TiWO5 (space group #107) by DFT (LDA) (remark: doubtful: it includes the strain energy of another functional's geometry) => formation energy per atom -2.68 eV per atom
WSiC2 (space group P3m1) by DFT (PBEsol) => formation energy per atom 0.18 eV per atom
WIr3O8 (space group P2/m) by DFT (r2SCAN) => formation energy per atom -1.22 eV per atom
EuNi2Al3 (space group #63) by PBE+U => formation energy per atom -0.53 eV per atom
Pb3ZnSe4 (space group #166) by MACE-MPA-0 (machine-learned potential) => formation energy per atom -0.50 eV per atom
Ag2Cu3 (space group #166) by TPSS (remark: doubtful: it includes the strain energy of another functional's geometry) => formation energy per atom 0.11 eV per atom
Cr3Mn7Al16 (space group #160) by DFT (PBE) => formation energy per atom -0.15 eV per atom
SnWO5 (space group #6) by RPBE (remark: doubtful: it includes the strain energy of another functional's geometry) => formation energy per atom -1.61 eV per atom
ordered GaTe0.375Se0.375S0.25 (space group #6) by SevenNet-l3i5+D3(BJ) (machine-learned potential) => formation energy per atom -0.49 eV per atom
Fe2Pt3PdNi2 (space group Pmm2) by DFT (LDA) (remark: doubtful: it includes the strain energy of another functional's geometry) => formation energy per atom -0.11 eV per atom
PbSrHf2O6 (space group Fm-3m) by DFT (r2SCAN) (remark: doubtful: it includes the strain energy of another functional's geometry) => formation energy per atom -3.28 eV per atom
WTaSTe3 (space group #156) by PET-OMat-S (machine-learned potential) (remark: doubtful: it includes the strain energy of another functional's geometry) => formation energy per atom -0.30 eV per atom